[hybrid DFT (HSE06)] wurtzite aluminium nitride (space group P6₃mc), Ga–Li defect pair (GaAl–LiAl), charge -1, spin 1/2, about Cs symmetry, nucleus: N with 3 Al at 1.82 to 1.84 Å and 1 Li at 1.95 Å, 3.36 Å from the atom with the most spin: smallest-magnitude principal value of the ¹⁴N hyperfine tensor = 0.35 MHz, nitrogen-14 hyperfine interaction tensor eigenvalue with the middle absolute value = 0.36 MHz, A(¹⁴N) principal value (largest in magnitude) = 4.05 MHz, core contribution to A_iso(¹⁴N) = -1.10 MHz